Calculated properties

Task: estimate the r2SCAN+U result for Cs₃F₉Fe₂ [P6₃/mmc].
Answer: convex hull distance ΔE_hull 0.0 meV/atom and mass per unit volume 4.41 g/cm³

Task: estimate the r²SCAN result for KO3 [I4/mcm].
Answer: electron effective mass m* 36.00 m₀